{"formula": "amorphous In-Ga oxide (In:Ga = 1:5)", "case": "O atom (bonded to 3 Ga; 3.02 Å from the defect) at an O vacancy holding one H (charge -1; as H on metal; the missing O was bonded to 3 Ga; nearest metals Ga at 1.9 Å, Ga at 2.1 Å, Ga at 2.2 Å, Ga at 3.2 Å and Ga at 3.3 Å)", "xc": "DFT-r2SCAN", "remark": "such values missed their lab check; a learned potential made the glass; metals trap two of the electrons, and in HSE06 such forms are almost never as stable as charge +1", "¹⁷O QCC (C_Q) [MHz]": 4.90, "electric field gradient asymmetry parameter": 0.26}